First-principles data

| Compound | Symmetry | System | Theory | Remark | Result |
|---|---|---|---|---|---|
| NaRuF6 | R-3, No. 148 | - | PBEsol+SOC | - | largest spin moment on one atom 2.056 μB; largest orbital moment on one atom, in size 0.041 μB |
| copper diarsenate | C2/c, No. 15 | - | PBEsol+D3(BJ) | not the ground state; doubtful: the moment doesn't fit the electron count, so bands are partly filled on this k-mesh | largest spin moment on one atom 0.515 μB |
| M-yttrium orthotantalate | - | hydrogen-on-oxygen substitution (3-fold site), 1 in 16 | OFR2 | doubtful: differences from other cells or methods may come from unequal k-meshes, smearings or other settings | largest spin moment on one atom 0.597 μB |
| CsNiC2N2Br | I4/mmm, No. 139 | - | DFT-r2SCAN | - | largest spin moment on one atom 1.626 μB |
| Rb2Mn3S4 | C2/m, No. 12 | - | mBEEF | not the ground state | largest spin moment on one atom 4.434 μB |
| Hf3VCN3 | Amm2 | - | DFT-HSE06 | - | largest spin moment on one atom 1.615 μB |
| InCrS3 | Cmc21, No. 36 | sheet, 1 layer | DFT-r2SCAN | - | largest spin moment on one atom 2.928 μB |
| Cd4MnS4Se | I-4 | - | DFT (LDA) | - | largest spin moment on one atom 4.032 μB |